Calculated properties

Compound; Space group; Case; Functional; Remark; Result; experiment
MoPd; Pm-3m, No. 221; -; WC; doubtful: it includes the strain energy of another functional's geometry; energy per atom referenced to the Pmma structure 501.8 meV per atom; -
TaW5Ti; Fmm2, No. 42; -; EAM (force field); -; "modulus of rigidity (Hill average) 114.5 GPa; E_VRH 297.1 GPa; polycrystalline Poisson's ratio ν (Hill average) 0.298; longitudinal acoustic velocity (polycrystalline average) 4.885 km s⁻¹; transverse elastic wave velocity in the polycrystal 2.622 km s⁻¹; Debye temperature from elastic constants 343.4 K"; -
C5FeSe5; C2/c; +2% biaxial strain in the (100) plane; HSE06; -; calculated band-gap energy 2.22 eV; -
NpS2; P4/nmm, No. 129; -; HISS; -; calculated band-gap energy 0.00 eV; -
Hg5SSeTe3; R3m, No. 160; -; HSE06; -; calculated band-gap energy 0.00 eV; -
chalcopyrite AgGaS2; -; uniaxial strain ε = +3% along [100]; HSEsol; -; calculated minimum direct energy gap 2.128 eV; unstrained AgGaS2 (chalcopyrite, I-42d): band gap = 2.73 eV (300 K)
SrYCuS2Se; Cmcm, No. 63; -; PET-OMat-S (machine-learned potential); without LO-TO splitting; maximum zone-center phonon frequency (no LO-TO splitting) 274 cm-1; -
ScHfN; P-6m2, No. 187; under an applied pressure of 7.5 GPa; r2SCAN; -; ΔV/V_0 -4.836 %; -
Ru2RhNi2Ga5; R-3m, No. 166; -; LDA; -; electronic DOS in a window of about ±0.2 eV centered on the Fermi energy 0.408 states/eV per atom; -
RuGe; P6/mmm, No. 191; at the lattice parameters of FeGe; LDA; -; magnetic moment 0.00 μ_B/atom; -
Na2ZnSnSe4; I-42m, No. 121; under an applied pressure of 2 GPa; r2SCAN; -; volume 22.9 A^3/atom; -
Be12Ti; I4/mmm; -; LDA; -; electronic DOS in a window of about ±0.4 eV centered on the Fermi energy 0.215 states/eV per atom; -
CBr2O4; Pna21, No. 33; -; HSE06; -; "calculated minimum direct energy gap 3.465 eV; hole effective mass m_h* harmonically averaged over directions 3.569 mₑ"; -
Ru2Al3; I4/mmm, No. 139; -; PET-OMat-S (machine-learned potential); -; formation enthalpy -0.68 eV/atom; -
Cs2SnBrCl3I2; Fmm2, No. 42; -; GW (G₀W₀@HSE06); -; calculated band-gap energy 3.68 eV; -
Cu2In2SnSb; R3m; -; LDA; -; formation enthalpy 0.06 eV/atom; -
Pt3AgCu4; Pmm2; -2% uniaxial strain along [010]; HSE06; -; "electronic DOS in a window of about ±0.2 eV centered on the Fermi energy 0.326 states/eV per atom; energy difference ΔE with respect to the unstrained lattice 1.460 meV per atom; stress along the uniaxial loading direction (positive for tension) -1.450 GPa"; -
YFe2Sn2; I4/mmm, No. 139; -; PBEsol+DMFT; -; "largest lasting magnetic moment of any d shell in the paramagnetic regime 2.169 μ_B; maximum instantaneous local moment of a d shell 2.519 μ_B"; -
CH4P2Te; P21212, No. 18; under an applied pressure of 0.5 GPa; r²SCAN+D3(BJ); -; "calculated density 2.603 g/cm^3; mean distance to the closest neighbouring atom 1.537 Å; mean distance d_avg of the 2 nearest atoms from the P site 1.419 Å"; -
HoLa2O4Cl; P4/mmm, No. 123; -; SevenNet-0 (machine-learned potential); -; lowest optical phonon frequency at Γ (imaginary shown as negative) 25.59 cm-1; -
Pt7Cu; Fm-3m, No. 225; (001) in-plane biaxial strain of +1%; r2SCAN; -; "calculated density 19.77 g/cm^3; mean distance to the closest neighbouring atom 2.759 Å; minimum distance from Cu to its nearest neighbors 2.759 Å; distance from Cu to its farthest first-shell neighbor 2.790 Å; ε_⊥ (normal to the (001) plane) -1.270 %"; unstrained Pt7Cu (kitagohaite, Ca7Ge type, Fm-3m): density = 19.958 g/cm³ (calculated from X-ray cell)
CdCr2SnO6; R3, No. 146; -; PBEsol+SOC; -; magnetic moment 0.60 μ_B/atom; -
Ta7Ni6; R-3m; -; PBEsol; -; bulk modulus B 235 GPa; -
YAlCl6; C2, No. 5; (001) plane strained biaxially by +2%, remaining dimensions unchanged; PET-OMat-S+D3(BJ) (machine-learned potential); -; "energy difference ΔE with respect to the unstrained lattice 4.015 meV per atom; average in-plane stress (σ_xx + σ_yy)/2 (tensile > 0) 1.197 GPa"; -
Mg2MnWO6; P21/c, No. 14; ferromagnetic; HSE06; doubtful: it includes the strain energy of another functional's geometry; formation enthalpy -2.37 eV/atom; -
Hf3Pt2NiAl3; P-62m, No. 189; uniaxial strain ε = +0.8% along [0001]; AM05+SOC; -; electronic DOS in a window of about ±0.2 eV centered on the Fermi energy 0.323 states/eV per atom; -
ZrPd8; I4/mmm, No. 139; under an applied pressure of 4 GPa; EAM (force field); -; volume 15.4 A^3/atom; -
Sr3TiFe2O9; P4/mmm, No. 123; -; PBEsol; -; volume 11.2 A^3/atom; -
L12 Fe3Al; -; -; PBEsol; -; volume 11.7 A^3/atom; -
Sb2STe2; C2/m; -; LDA; doubtful: it includes the strain energy of another functional's geometry; formation enthalpy 0.03 eV/atom; -
Cd2Mn2SSe3; P1, No. 1; uniaxial strain ε = -1.2% along [001]; AK13; -; "hole effective mass m_h* harmonically averaged over directions 0.749 mₑ; maximum local spin moment 4.494 μ_B"; -
Hg3Zn5S6Te2; P3m1, No. 156; -; Stillinger-Weber (force field); -; "modulus of rigidity (Hill average) 30.87 GPa; E_VRH 83.03 GPa; single-crystal elastic constant C11 148.7 GPa; single-crystal elastic constant C12 76.76 GPa; single-crystal elastic constant C13 59.88 GPa; single-crystal elastic constant C33 121.2 GPa"; -